LuTbCr4 intermetallic (F-43m, No. 216) by DFT (PBEsol) -> near-Fermi-level density of states (DOS, window half-width ≈ 0.2 eV) 2.194 states/eV per atom, spin polarisation in the vicinity of the Fermi level -48.04 %, maximum atom-resolved spin moment 6.008 Bohr magnetons